Simulation summary

HSE gives Gd3GaO6 (Cm, #8) a magnetic moment per atom of 2.10 μ_B/atom. mBEEF gives K2MnH5 (P4/mmm, #123) (remark: not the ground state) a magnetic moment per atom of 0.00 μ_B/atom. BLYP predicts that CrRh2Pt (C2/m, #12) has a magnetic moment per atom of 0.43 μ_B/atom. LDA gives ZrMn3CoCu (R3m, #160) a magnetic moment per atom of 0.00 μ_B/atom. GGA-PBEsol gives Sc3Rh3Fe2CoCd3 (Imm2, #44) a magnetic moment per atom of 0.33 μ_B/atom. GGA-PBEsol predicts that Co2MnAl (P4/mmm, #123) has a magnetic moment per atom of 1.01 μ_B/atom. In experiments on Co2MnAl (Fm-3m), the saturation moment per atom is 1 μB. TM gives RhNi2Ag3 (P4/mmm, #123) (with the lattice vectors of RhNi2Zn3) a magnetic moment per atom of 0.22 μ_B/atom. EV93 predicts that Ca4Pt2FeNiN2 (I4/mmm, #139) (+1.6% biaxial strain in (001), no Poisson relaxation) has a magnetic moment per atom of 0.19 μ_B/atom.